First-principles data

formula & space group & system & functional & remark & result \\
\hline
In3P2As & #25 & +2% biaxial strain in the (001) plane, other dimensions held & PBEsol & - & strain energy 8.529 meV atom⁻¹; avg. in-plane stress (+ = tension) 2.445 GPa \\
Ti2SiO6 & #5 & -3% uniaxial strain along [001], other dimensions held & AM05 & doubtful & conduction-band effective mass 1.59 m0 \\
ScGaP & #189 & - & PET-OMat-S (machine-learned potential) & without LO-TO splitting & highest Γ-point phonon frequency 262 1/cm \\
Au3Ag3Sn2 & P-6m2 & - & PBE & - & volume per atom 20 Å³/atom \\